Hf adatom on Rh(110) | GGA-PBEsol (remark: the same calculation in r2SCAN+rVV10 missed its lab check on metal adatoms; the adatom is metastable, as it's lower once it enters or rearranges the surface) | atomic adsorption energy with respect to the isolated atom (negative means binding): -8.849 eV
Pb adatom on Mo(110) | r2SCAN+rVV10 (remark: this method missed its lab check on metal adatoms) | atomic adsorption energy with respect to the isolated atom (negative means binding): -4.185 eV
a single Si adatom on monolayer 1T-HfSe2 | HSE06+D3(BJ)//r2SCAN+rVV10 (remark: not checked against measurements; the program warned about an electronic state; may depend on the cell and k-mesh) | atomic adsorption energy with respect to the isolated atom (negative means binding): -2.351 eV
single Ge adatom on the diamond(111)–H surface at full termination, one H per top C site | r2SCAN+rVV10 (remark: not checked against measurements) | atomic adsorption energy with respect to the isolated atom (negative means binding): -0.516 eV
individual Ag adatom on a bare (-111)-oriented monoclinic ZrO2 substrate | HSE06+D3(BJ)//r2SCAN+rVV10 (remark: the same calculation in r2SCAN+rVV10 missed its lab check on metal adatoms) | atomic adsorption energy with respect to the isolated atom (negative means binding): -0.795 eV
N adatom on W(100) | r2SCAN+rVV10 (remark: not checked against measurements; the program warned about an electronic state; the slab's magnetism may be an artefact) | atomic adsorption energy with respect to the isolated atom (negative means binding): -7.275 eV
a single Ga adatom on Cu(110) | RPBE (remark: the same calculation in r2SCAN+rVV10 missed its lab check on metal adatoms) | atomic adsorption energy with respect to the isolated atom (negative means binding): -2.763 eV
one adsorbed Ni atom on a (0001)-oriented Ru substrate compressed by 3% along both in-plane directions | r2SCAN+rVV10 (remark: this method missed its lab check on metal adatoms) | atomic adsorption energy with respect to the isolated atom (negative means binding): -3.946 eV
a single B adatom on monolayer h-BN | GGA-PBEsol (remark: not checked against measurements) | atomic adsorption energy with respect to the isolated atom (negative means binding): -0.947 eV
one adsorbed Ta atom on a (0001)-oriented Ti substrate compressed by 3% along both in-plane directions | RPBE (remark: the same calculation in r2SCAN+rVV10 missed its lab check on metal adatoms; the clean slab's structure differs between functionals) | atomic adsorption energy with respect to the isolated atom (negative means binding): -5.708 eV
V adatom on Al(111) | GGA-PBEsol (remark: the same calculation in r2SCAN+rVV10 missed its lab check on metal adatoms) | atomic adsorption energy with respect to the isolated atom (negative means binding): -3.315 eV
isolated W adatom on Ta(110) with 25% Cu in the top layer | r2SCAN+rVV10 (remark: this method missed its lab check on metal adatoms; the added element's arrangement is assumed) | atomic adsorption energy with respect to the isolated atom (negative means binding): -6.260 eV
a single Au adatom on Ir(111) under 1.5% of biaxial tension | RPBE (remark: the same calculation in r2SCAN+rVV10 missed its lab check on metal adatoms) | atomic adsorption energy with respect to the isolated atom (negative means binding): -2.481 eV